r²SCAN+rVV10 predicts that a surface Ta atom (bonded to 5 N, and to Cl of the adsorbate; 0.5 Å below the adsorbate-free surface's top heavy atom; one of 3 alike) beside reacted GaCl3 (split into Cl2Ga (on Ta) and Cl (on Ta)) on bare cubic TaN(100), distorted (coverage 0.65 per nm²) (remark: the thin slab distorts; the surface is metastable, as it has a lower form; other products may be lower) has a Ta-N bond length (min) of 2.19 Å, a d_max(Ta–N) of 2.32 Å and a Ta–Cl bond length to the adsorbate of 2.39 Å.